First-principles data

compound & symmetry & case & method & remark & result & experiment \\
\hline
K$_{8}$ZnTe$_{2}$Se$_{4}$ & I$\bar{4}$ & - & HSE06+D3 & - & atomic volume 29 Å³/atom & - \\
CaCrP$_{2}$O$_{7}$ & P$\bar{1}$ & - & HSE06 & without scattering by spins & 600 K lattice thermal conductivity (LTC) along a from the Peierls–Boltzmann equation using HSE06 2.20 W m-1 K-1; κ$_{lat}$ along the b axis at 600 K from the phonon Boltzmann equation in HSE06 2.46 W m-1 K-1; lattice thermal conductivity along the c axis at 600 K (BTE, HSE06) 1.84 W m-1 K-1; isotropic average of κ$_{l}$ at 600 K in the absence of isotopic disorder (HSE06 Boltzmann transport calculation) 2.18 W m-1 K-1; phonon thermal conductivity in the direction of highest conductivity at 600 K from HSE06 Boltzmann transport calculations 2.54 W m-1 K-1 & - \\
Cs5Ag2PO4 & P-42m & - & r2SCAN & - & net magnetization 0.0 μB/atom & - \\
Po$_{3}$Se$_{4}$ & P$\bar{1}$ & - & r²SCAN+rVV10 & - & D$_{calc}$ 7.40 g/cm³; E$_{compound}$ − E$_{competing}$ phases 40 meV/atom; E$_{coh}$ 2.62 eV atom⁻¹; density of states at the Fermi level 0.04 per eV per atom & - \\
SnP (tin monophosphide) & P$\bar{3}$m1 & - & r2SCAN & - & rms group velocity of electrons at the Fermi energy 4.45 10⁵ m/s; ω$_{p}$ (E ∥ a) 1.99 eV; ħω_p,b 1.99 eV; Drude plasma frequency for E ∥ c 1.74 eV & - \\
Zr7NbW & R3 & (10-11) surface & r2SCAN & - & surface formation energy 1.7 J/m2 & - \\
Si$_{2}$(CN$_{2}$)N$_{2}$ & Aea2 & - & r²SCAN+rVV10 & - & D$_{calc}$ 2.25 g/cm³; E$_{compound}$ − E$_{competing}$ phases 101 meV/atom; E$_{coh}$ 6.02 eV atom⁻¹ & - \\
(1 0 0)-oriented GeSi$_{11}$C$_{12}$ surface & P$\bar{4}$m2 & - & r2SCAN & - & surface formation energy 3.2 J/m2 & - \\
cristobalite-type boron arsenate & - & - & DD-r²SCANH with spin-orbit coupling & - & theoretical band gap 9.1 eV & - \\
AsTeSe4 & C2/m & (111) surface & r²SCAN+D4 & - & surface formation energy 0.2 J/m2 & - \\
Y$_{2}$Sn$_{3}$Te$_{6}$ & C2/m & - & r²SCAN+rVV10 & - & shear modulus G 24 GPa; modulus of elasticity in tension 61 GPa & - \\
BiSc$_{2}$GeO$_{2}$ & P4/nmm & - & PBEsol & - & net magnetization 0.0 μB/atom & - \\
HfTiB$_{4}$ & P6/mmm & - & r²SCAN, with independent particles & - & film k at 248 nm 1.80; thin-film refractive index (n) at λ = 248 nm 2.34 & - \\
La$_{16}$As$_{2}$O$_{16}$Te$_{3}$Se$_{2}$ & C2/m & - & r²SCAN+rVV10 & - & enthalpy of formation -3.3 eV atom⁻¹ & - \\
Hf$_{4}$TaN$_{5}$ & I4/m & - & r2SCAN & - & B$_{0}$ 293 GPa & - \\
V$_{3}$NiB$_{5}$ & Cmcm & - & r2SCAN & - & ρ(300 K) 27 μΩ-cm & - \\
(2 1 1)-oriented TiTaO$_{3}$N surface & P2$_{1}$/c & - & r2SCAN & - & surface formation energy 1.3 J/m2 & - \\
SnVO$_{2}$ & R$\bar{3}$m & - & r²SCAN+DMFT at 600 K, paramagnetic, with an assumed rate for phonons & with mostly assumed scattering, and sensitive to the k-mesh & DMFT Seebeck coefficient at 600 K -1 uV/K & - \\
CsRu2P2 & I4/mmm & - & r2SCAN & - & shear modulus G 35 GPa; modulus of elasticity in tension 87 GPa & - \\
Tm2Mo2O7 & Cmc21 & - & r²SCAN+U & - & D$_{calc}$ 7.70 g/cm³; E$_{compound}$ − E$_{competing}$ phases 185 meV/atom & - \\
Cd$_{4}$Mn$_{5}$Te$_{9}$ & I$\bar{4}$m2 & - & r²SCAN+rVV10 & - & enthalpy of formation -0.5 eV atom⁻¹ & - \\
Tb4YN3 & R3m & - & r2SCAN & - & D$_{calc}$ 8.16 g/cm³; E$_{compound}$ − E$_{competing}$ phases 31 meV/atom; density of states at the Fermi level 0.21 per eV per atom & - \\
NbGe$_{2}$ (niobium digermanide) & I4/mmm & NSP calculation & r2SCAN & - & theoretical band gap 0.0 eV & NbGe2 (CrSi2 type, P6222): band gap = 0 eV (metallic, no gap) \\
Ba$_{2}$FeWO$_{6}$ & I4/mmm & - & r²SCAN+U & - & theoretical band gap 1.7 eV & - \\
MnAlB & Cmcm & - & r2SCAN & - & enthalpy of formation -0.3 eV atom⁻¹ & - \\
RbErMgBr6 & P312 & gap: HSE06, wavelength: 589, thickness: 500 & r²SCAN+rVV10 with independent particles and HSE06's gap & - & spread in the absorption edge across light polarizations 0.09 eV; absorption coefficient at 589 nm 0.00 per μm; maximum theoretical power conversion efficiency (PCE) of a solar absorber layer 500 nm thick 0.0 %; electronic contribution to the relative permittivity at the independent-particle level 2.91; V$_{d}$ 31.6 & - \\
In$_{3}$SnSe$_{4}$ & Pm$\bar{3}$m & - & r2SCAN & - & net magnetization 0.0 μB/atom & - \\
MgNiGe & P4/nmm & - & PBEsol & - & B$_{0}$ 89 GPa & - \\
Sr$_{2}$CaH$_{6}$ & P$\bar{3}$m1 & - & HSE06+D3 & - & enthalpy of formation -0.6 eV atom⁻¹ & - \\
Rb2Tl2PbO6 & C2/m & - & full matrix elements in PBEsol, on HSE06's bands & - & electron mobility calculated with full electron–phonon matrix elements 110 cm²/(V s) & - \\
BiCuSn3Te5 & P3m1 & - & r²SCANh & - & theoretical band gap 0.4 eV & - \\
IrFeSb5Te & No. 12 & - & HSE06 & - & theoretical lowest direct bandgap 0.63 eV; theoretical E$_{gap}$ with SO coupling 0.48 eV & - \\